First-principles data

Sc6Ni2In (space group Immm)
functional: r2SCAN
bare intraband plasma frequency ħω_p: 1.44 eV
unscreened plasma energy (minimum over polarisation directions): 1.29 eV
lowest-energy plasmon: 13.23 eV
quasi-static Q_LSPR (−ε_1/ε_2) at 633 nm: 0.15
solar absorptance of an opaque sample: 44 %
daylight transmittance of a 10 nm film: 30 %

TiPt5Sb (space group P4/mmm)
functional: r2SCAN
bulk elastic modulus: 199 GPa

Y6CuTe2 (space group P-62m)
functional: r2SCAN+rVV10
Drude plasma frequency: 2.17 eV
root mean square (RMS) electron velocity on the Fermi surface: 2.53 ×10⁵ m/s
ρ_0 × λ: 28.0 ×10⁻¹⁶ Ω m²
ω_p,min: 1.39 eV
ħω_p (max): 3.20 eV
best-axis ρλ: 13.7 ×10⁻¹⁶ Ω m²

LaY2Pt (space group Cmcm)
functional: r2SCAN
total spin magnetic moment with spin-orbit coupling: 1.05 μB per formula unit

K3Ba2NpO6 (space group C2/m)
functional: r2SCAN+U
cell volume per atom: 19.2 Å³/atom

RhSnAs (space group P21/c)
functional: r2SCAN
theoretical VBM–CBM gap: 0.00 eV

TaVP (space group P-62m)
functional: r2SCAN
mean Bader charge on tantalum atoms: 1.00 e
mean Bader charge on vanadium atoms: 0.77 e
mean Bader charge on phosphorus atoms: -1.78 e

TlAuTc2O8 (space group C2/m)
functional: r2SCAN+rVV10
m_e*: 2.90 m0

Zr2Te3 (space group P21/m)
functional: r2SCAN+rVV10
cell volume per atom: 28.6 Å³/atom

CsCu2PuCl8 (space group P-3m1)
functional: r2SCAN+rVV10
DOS(E_F) (with SOC): 0.87 per eV per atom

CsTl2MoBr8 (space group P2/m)
functional: r2SCAN+U+rVV10
Tl-site μ_spin magnitude (incl. SOC): 0.17 μ_B
Mo-site μ_spin magnitude (incl. SOC): 2.14 μ_B

LaAg2Au2 (space group C2/m)
functional: r2SCAN
E_form: -0.46 eV per atom

LaY5Te6 (space group C2/m)
functional: r2SCAN+rVV10
Drude plasma frequency: 4.72 eV
root mean square (RMS) electron velocity on the Fermi surface: 6.58 ×10⁵ m/s
ρ_0 × λ: 15.3 ×10⁻¹⁶ Ω m²
ω_p,min: 4.42 eV
ħω_p (max): 4.93 eV
best-axis ρλ: 14.2 ×10⁻¹⁶ Ω m²

Li3MnSbO6 (space group C2)
functional: r2SCAN+U shifted to the HSE06 gap
photon energy hν at the 1 per micron onset of direct absorption: 4.35 eV
theoretical onset energy in excess of the band gap E_g: 0.16 eV
photon energy hν at the 10 per micron onset of direct absorption: 4.44 eV
direct absorption coefficient at 589 nm: 0.00 per μm
theoretical maximum power conversion efficiency of a 0.5 μm thick solar cell from direct absorption: 0.0 %

CeGdH2Br4 (space group P-6m2)
functional: r2SCAN+rVV10 shifted to the HSE06 gap
ordinary refractive index at 589 nm: 1.97
n_c(589 nm): 1.89

NiPtGa6 (space group C2/m)
functional: r2SCAN
3d-projected local density of states at the Fermi level per eV per nickel atom: 0.39
5d-projected local density of states at the Fermi level per eV per platinum atom: 0.21
4s-projected local density of states at the Fermi level per eV per gallium atom: 0.055
4p-projected local density of states at the Fermi level per eV per gallium atom: 0.29